DFT results

1. free-standing (0001) film of 6 cation layers cut from hexagonal (P-3m1) La2O3, indexed on a 3.9 × 3.9 × 6.1 Å cell, bare: r²SCAN on r²SCAN+rVV10 geometries (remark: not checked against measurements) specific surface energy (mean of both faces) 0.8 J/m², energy relative to the bulk hexagonal (P-3m1) phase 220.1 meV per cation, absolute difference in E_vac between the top and bottom surfaces 0.00 eV
2. one Co atom on suspended graphene bearing a triple-vacancy defect: HSE06+rVV10 on r²SCAN+rVV10 geometries (remark: the same calculation in r2SCAN+rVV10 missed its lab check) maximum binding energy over all sites, relative to the free atom (positive = bound) 5.74 eV, E_TS − E_free atom for penetration through the sheet -5.70 eV, relative energy of the deepest site (zero: adatom on pristine sheet) -5.47 eV, energy change from an adatom on the pristine sheet to the transition state for crossing the sheet -5.43 eV